At the DFT (r2SCAN) level, monoclinic Ba₂GaSi (space group P2₁/m) shows a PDOS(EF) of barium 5d orbitals per eV per atom of Ba of 0.55, a PDOS(EF) of gallium 4s orbitals per eV per atom of Ga of 0.010, a PDOS(EF) of gallium 4p orbitals per eV per atom of Ga of 0.59 and a PDOS(EF) of silicon 3p orbitals per eV per atom of Si of 0.19. At the DFT (r2SCAN) level, orthorhombic CaPd₆Ag₅ (space group Immm) shows a PDOS(EF) of calcium 3d orbitals per eV per atom of Ca of 0.19, a PDOS(EF) of palladium 4d orbitals per eV per atom of Pd of 0.37 and a PDOS(EF) of silver 4d orbitals per eV per atom of Ag of 0.057. At the DFT (r2SCAN) level, monoclinic Ca₂NiP₂ (space group C2/m) shows a PDOS(EF) of calcium 3d orbitals per eV per atom of Ca of 0.18, a PDOS(EF) of nickel 3d orbitals per eV per atom of Ni of 0.73 and a PDOS(EF) of phosphorus 3p orbitals per eV per atom of P of 0.32. At the DFT (r2SCAN) level, rhombohedral V₂IrC (space group R3̄m) shows a PDOS(EF) of vanadium 3d orbitals per eV per atom of V of 1.01, a PDOS(EF) of iridium 5d orbitals per eV per atom of Ir of 0.69 and a PDOS(EF) of carbon 2p orbitals per eV per atom of C of 0.061.